DFT results

Crystal & Symmetry & Functional & Result \\
\hline
Ti8NbMo2 & C2/m & DFT-r2SCAN & Drude plasma frequency 2.38 eV; rms band velocity at the Fermi level 1.64 ×10⁵ m/s; product of electrical resistivity ρ and carrier mean free path λ 16.1 ×10⁻¹⁶ Ω m²; ħω_p,min 2.24 eV; maximum plasma frequency 2.63 eV; ρ × λ (best axis) 13.7 ×10⁻¹⁶ Ω m² \\
ScNbFe2 & Fm-3m & DFT-r2SCAN & average volume per atom 14.9 Å^3/atom \\
MnNi2Zn2 & C2/m & DFT-r2SCAN & shortest Ni–Zn distance 2.50 Å; distance between nearest zinc atoms 2.50 Å; shortest Mn–Ni distance 2.52 Å \\
CsRbV2Cl8 & R-3 & r2SCAN+U+rVV10 & μ_0M_s 0.12 T \\
Cs2LiAlH6 & P-3m1 & r2SCAN shifted to the HSE06 gap & photon energy at which the direct absorption coefficient reaches 1 μm⁻¹ 4.73 eV; calculated energy difference ΔE (absorption onset minus band gap) 0.99 eV; photon energy at which the direct absorption coefficient reaches 10 μm⁻¹ 5.14 eV; linear absorption coefficient (direct transitions, 589 nm) 0.00 per μm; ideal PCE at 0.5 μm absorber thickness (direct transitions only) 0.0 % \\
Zr3RhPd2 & Cmmm & DFT-r2SCAN & shear modulus G 18.5 GPa; Young's modulus 53.5 GPa; Poisson's ratio (μ) 0.44; density 8.92 g/cc; bulk modulus of elasticity 150 GPa; universal anisotropy index A^U 1.9 \\
PdCu2Au2 & Cmc21 & DFT-r2SCAN & interband contribution to ε2 at 0.5 eV 57; interband contribution to ε2 at 0.75 eV 17; interband contribution to ε2 at 1 eV 14; interband contribution to ε2 at 1.25 eV 18; interband contribution to ε2 at 1.5 eV 19; interband contribution to ε2 at 2 eV 15 \\
Ca2AlSi & Amm2 & DFT-r2SCAN & Drude plasma frequency 2.58 eV; rms band velocity at the Fermi level 4.72 ×10⁵ m/s; product of electrical resistivity ρ and carrier mean free path λ 36.7 ×10⁻¹⁶ Ω m²; ħω_p,min 1.42 eV; maximum plasma frequency 3.84 eV; ρ × λ (best axis) 17.5 ×10⁻¹⁶ Ω m² \\